MS-B86bl predicts that substitutional Pb on the Hf site in Hf2GaN [R-3m] (on 1 of 14 sublattice sites) (remark: doubtful: it includes the strain energy of another functional's geometry) has a substitution energy E_sub of 3.16 eV.